DFT results

[DFT (PBEsol)] BaCr₂ReO₆ [P6₃22]: PBEsol-calculated μ_0M_s = 0.00 T